Calculated properties

Q: What does r²SCAN+rVV10 give for Sc2Cd2O (space group No. 164)?
A: The density ρ is 6.34 g cm⁻³, the E_compound − E_competing phases is 111 meV atom⁻¹, the cohesive energy Ec is 4.18 eV per atom and the density of states at the Fermi energy is 0.51 per eV per atom.

Q: What does r²SCAN+rVV10 give for BeS (space group P42/mnm)?
A: The magnetization M is 0.00 μ_B/atom.

Q: What does HSE06 give for ordered RaZr0.5Ti0.5O3 (space group No. 225)?
A: The theoretical smallest direct band-gap energy Eg,dir is 3.88 eV, the density ρ is 8.13 g cm⁻³ and the E_compound − E_competing phases is 16 meV atom⁻¹.

Task: estimate the r²SCAN+rVV10, harmonic result for Ca4YScN4 (space group No. 164) (at: M).
Answer: lowest zone-center optical phonon frequency from r2SCAN (imaginary modes shown as negative) 14 cm-1, r2SCAN wavenumber of the highest optical mode at Γ excluding the non-analytical term 572 cm-1, minimum r2SCAN phonon frequency at cell-doubling zone-boundary points (negative if imaginary) 9 cm-1, largest imaginary phonon frequency (r2SCAN, given as negative, 0 if none) 0 cm-1, highest lattice vibrational frequency from the r2SCAN meta-GGA 572 cm-1 and average phonon frequency (r2SCAN) 282 cm-1